DFT results

solid Sn(C8H16NS2)2(C6H5)2 (C8H16NS2 has SMILES CCCCCCN(C)C(=S)[S-], C6H5 has SMILES [c-]1ccccc1) (molecular crystal, space group C2/c, Z = 6 in the primitive cell) was studied in rev-vdW-DF2 (remark: this method missed its lab check on differences between like compounds; this functional's sublimation energies depend on the pseudopotentials), where its static sublimation energy (no vibrations) equals 231.6 kJ/mol, its sublimation enthalpy at 298 K (estimated as the static energy minus 2RT) equals 226.6 kJ/mol, its energy to separate the crystal into unrelaxed molecules equals 264.2 kJ/mol and its energy change of a free molecule on relaxing from its shape in the crystal equals -32.6 kJ/mol.